Calculated properties

r2SCAN+D3(BJ)-ATM gives A-type Y2O3 (P-3m1) a heat of formation of -3.88 eV/atom. In the lab, Y2O3 (C) shows a formation enthalpy of -1905.3 kJ/mol, or -3.9494 eV/atom (298 K).